Simulation summary

1. α-quartz silicon(IV) oxide, N replacing O, charge +1, spin 1, about C1 symmetry, nucleus: O with 2 Si at 1.58 to 1.64 Å, 2.69 Å from the atom with the most spin: r2SCAN on HSE06 geometries (remark: HSE06, which gave the structure, may spread the hole too far; in a test radical the isotropic part was over 25% off the all-electron value) ¹⁷O A$_{iso}$ -1.20 MHz, electron–nuclear dipolar coupling constant T for ¹⁷O (A∥ = A$_{iso}$ + 2T) -3.08 MHz
2. baddeleyite-type hafnium(IV) oxide, Ni replacing Hf, charge +1, spin 1/2, about C1 symmetry, nucleus: O with 3 Hf at 2.03 to 2.16 Å, 3.01 Å from the atom with the most spin: PBEsol on HSE06 geometries (remark: a lower, rearranged state exists; the ground state is unsure) ¹⁷O A$_{iso}$ -1.87 MHz, electron–nuclear dipolar coupling constant T for ¹⁷O (A∥ = A$_{iso}$ + 2T) -5.55 MHz, quadrupolar coupling constant χ of oxygen-17 -0.95 MHz, local spin population from Voronoi analysis 0.034 electrons
3. hexagonal lanthanum sesquioxide, C replacing La, charge +3, spin 1, about C1 symmetry, nucleus: O with 4 La at 2.34 to 2.43 Å, 6.4 Å from the atom with the most spin: HSE06 (remark: a lower, rearranged state exists; not fully relaxed) ¹⁷O A$_{iso}$ -2.38 MHz, electron–nuclear dipolar coupling constant T for ¹⁷O (A∥ = A$_{iso}$ + 2T) -2.87 MHz, quadrupolar coupling constant χ of oxygen-17 -0.68 MHz, nuclear quadrupole coupling asymmetry η 0.13, local spin population from Voronoi analysis 0.031 electrons, atomic s spin population ρ$_{s}$ (PAW sphere) 0.001 electrons
4. MgO in Fm-3m, C on O's site, charge +1, spin 3/2, about Oh symmetry, nucleus: O with 6 Mg at 2.10 to 2.13 Å, 2.96 Å from the atom with the most spin, mean of 12 alike: r2SCAN on HSE06 geometries (remark: in a test radical the isotropic part was over 25% off the all-electron value) ¹⁷O A$_{iso}$ -4.41 MHz, electron–nuclear dipolar coupling constant T for ¹⁷O (A∥ = A$_{iso}$ + 2T) -2.77 MHz
5. disilicon dinitride oxide in Cmc2$_{1}$, B replacing Si, charge 0, spin 1/2, about C1 symmetry, nucleus: O with 2 Si at 1.61 to 1.64 Å, 2.73 Å from the atom with the most spin: PBEsol on HSE06 geometries ¹⁷O A$_{iso}$ 0.34 MHz, electron–nuclear dipolar coupling constant T for ¹⁷O (A∥ = A$_{iso}$ + 2T) -3.90 MHz, quadrupolar coupling constant χ of oxygen-17 -5.04 MHz, local spin population from Voronoi analysis 0.022 electrons
6. monoclinic ZrO2 in P21/c, N on O's site, charge 0, spin 1/2, on the O site with 3 Zr at a mean 2.09 Å, about C1 symmetry, nucleus: O with 3 Zr at 2.04 to 2.17 Å, 2.79 Å from the atom with the most spin: r2SCAN on HSE06 geometries (remark: this charge is never the stable one; in a test radical the isotropic part was over 25% off the all-electron value) ¹⁷O A$_{iso}$ -13.3 MHz, electron–nuclear dipolar coupling constant T for ¹⁷O (A∥ = A$_{iso}$ + 2T) -6.48 MHz
7. β-gallium sesquioxide, Mg replacing Ga, charge 0, spin 1/2, on the Ga site with 6 O at a mean 2.00 Å, about C1 symmetry, nucleus: O with 3 Ga at 1.84 to 1.96 Å, 3.05 Å from the atom with the most spin: DD-PBE0 on HSE06 geometries ¹⁷O A$_{iso}$ -3.79 MHz, electron–nuclear dipolar coupling constant T for ¹⁷O (A∥ = A$_{iso}$ + 2T) -3.64 MHz, quadrupolar coupling constant χ of oxygen-17 4.74 MHz, local spin population from Voronoi analysis 0.018 electrons
8. indium gallium zinc oxide in P2/m, Zn-site vacancy complexed with Al replacing Zn, Ga and Zn ordered in rows, charge 0, spin 1/2, about C1 symmetry, nucleus: O with 3 In at 2.10 Å, 3.1 Å from the atom with the most spin: PBEsol on HSE06 geometries (remark: this charge is never the stable one) ¹⁷O A$_{iso}$ -10.3 MHz, electron–nuclear dipolar coupling constant T for ¹⁷O (A∥ = A$_{iso}$ + 2T) -17.8 MHz, quadrupolar coupling constant χ of oxygen-17 1.90 MHz, local spin population from Voronoi analysis 0.118 electrons
9. wurtzite ZnO in P63mc, C on O's site, charge 0, spin 1, about C1 symmetry, nucleus: O with 4 Zn at 1.97 to 2.00 Å, 3.18 Å from the atom with the most spin, mean of 2 alike: r2SCAN on HSE06 geometries (remark: in a test radical the isotropic part was over 25% off the all-electron value) ¹⁷O A$_{iso}$ -11.4 MHz, electron–nuclear dipolar coupling constant T for ¹⁷O (A∥ = A$_{iso}$ + 2T) -3.85 MHz
10. anatase TiO2 in I41/amd, Cu on Ti's site, charge +2, spin 5/2, about Cs symmetry, nucleus: O with 2 Ti at 1.92 to 1.94 Å and 1 Cu at 1.93 Å, 1.93 Å from the atom with the most spin: PBEsol on HSE06 geometries (remark: a lower, rearranged state exists) ¹⁷O A$_{iso}$ -11.2 MHz, electron–nuclear dipolar coupling constant T for ¹⁷O (A∥ = A$_{iso}$ + 2T) -3.91 MHz, quadrupolar coupling constant χ of oxygen-17 -3.93 MHz, local spin population from Voronoi analysis 0.143 electrons
11. hafnium zirconate in Pc, Ti replacing Hf, polar orthorhombic phase, Hf and Zr in alternate (001) planes, charge -1, spin 1/2, about C1 symmetry, nucleus: O with 1 Ti at 2.03 Å and 2 Zr at 2.03 to 2.15 Å, 2.03 Å from the atom with the most spin: r2SCAN on HSE06 geometries (remark: in a test radical the isotropic part was over 25% off the all-electron value) ¹⁷O A$_{iso}$ 3.83 MHz, electron–nuclear dipolar coupling constant T for ¹⁷O (A∥ = A$_{iso}$ + 2T) -0.83 MHz
12. rutile tin(IV) oxide in P4$_{2}$/mnm, N replacing O, charge +2, spin 1/2, about C1 symmetry, nucleus: O with 3 Sn at 2.07 to 2.09 Å, 2.55 Å from the atom with the most spin: DD-PBE0 on HSE06 geometries (remark: this charge is never the stable one) ¹⁷O A$_{iso}$ -4.51 MHz, electron–nuclear dipolar coupling constant T for ¹⁷O (A∥ = A$_{iso}$ + 2T) -9.29 MHz, quadrupolar coupling constant χ of oxygen-17 6.72 MHz, local spin population from Voronoi analysis 0.048 electrons
13. hafnon (hafnium(IV) silicate), O-site vacancy, charge +1, spin 1/2, about Cs symmetry, nucleus: O with 1 Si at 1.61 Å and 2 Hf at 2.13 to 2.29 Å, 1.61 Å from the atom with the most spin, mean of 2 alike: r2SCAN on HSE06 geometries (remark: this charge is never the stable one; in a test radical the isotropic part was over 25% off the all-electron value) ¹⁷O A$_{iso}$ -32.2 MHz, electron–nuclear dipolar coupling constant T for ¹⁷O (A∥ = A$_{iso}$ + 2T) -9.56 MHz
14. θ-aluminum(III) oxide, Al-site vacancy, charge +1, spin 1, on the Al site with 4 O at a mean 1.77 Å, about C1 symmetry, nucleus: O with 2 Al at 1.89 to 1.90 Å, with the most spin: DD-PBE0 on HSE06 geometries (remark: the state is in doubt) ¹⁷O A$_{iso}$ -26.5 MHz, electron–nuclear dipolar coupling constant T for ¹⁷O (A∥ = A$_{iso}$ + 2T) -67.7 MHz, quadrupolar coupling constant χ of oxygen-17 -15.8 MHz, local spin population from Voronoi analysis 0.923 electrons
15. bixbyite diindium trioxide, O self-interstitial complexed with Si replacing In, charge +2, spin 1/2, on the In site with 6 O at a mean 2.19 Å, about C1 symmetry, nucleus: O with 1 O at 1.32 Å and 1 Si at 1.87 Å, part of the defect and with the most spin: r2SCAN on HSE06 geometries (remark: in a test radical the isotropic part was over 25% off the all-electron value) ¹⁷O A$_{iso}$ -66.1 MHz, electron–nuclear dipolar coupling constant T for ¹⁷O (A∥ = A$_{iso}$ + 2T) -84.7 MHz
16. zircon (ZrSiO$_{4}$), O-site vacancy, charge -1, spin 1/2, about Cs symmetry, nucleus: O with 1 Si at 1.61 Å and 2 Zr at 2.21 to 2.26 Å, 2.26 Å from the atom with the most spin: r2SCAN on HSE06 geometries (remark: in a test radical the isotropic part was over 25% off the all-electron value) ¹⁷O A$_{iso}$ 0.92 MHz, electron–nuclear dipolar coupling constant T for ¹⁷O (A∥ = A$_{iso}$ + 2T) -0.81 MHz
17. diamond cubic elemental silicon, interstitial O atom complexed with a Si vacancy, charge -1, spin 1/2, about C2v symmetry, nucleus: O with 2 Si at 1.68 Å, part of the defect, 3.05 Å from the atom with the most spin: HSE06 ¹⁷O A$_{iso}$ 8.78 MHz, electron–nuclear dipolar coupling constant T for ¹⁷O (A∥ = A$_{iso}$ + 2T) -1.41 MHz, quadrupolar coupling constant χ of oxygen-17 -6.88 MHz, nuclear quadrupole coupling asymmetry η 0.11, local spin population from Voronoi analysis 0.027 electrons, atomic s spin population ρ$_{s}$ (PAW sphere) -0.001 electrons
18. α-quartz germanium(IV) oxide, O-site vacancy complexed with an O-site vacancy, charge -1, spin 1/2, about C2 symmetry, nucleus: O with 2 Ge at 1.72 to 1.82 Å, 3.78 Å from the atom with the most spin, mean of 2 alike: PBEsol on HSE06 geometries ¹⁷O A$_{iso}$ -37.4 MHz, electron–nuclear dipolar coupling constant T for ¹⁷O (A∥ = A$_{iso}$ + 2T) -3.38 MHz, quadrupolar coupling constant χ of oxygen-17 -7.66 MHz, local spin population from Voronoi analysis 0.025 electrons